DFT results

| crystal | space group | functional | computed band gap [eV] |
|---|---|---|---|
| HgZnSiSe4 | I-4 | PBEsol | 1.04 |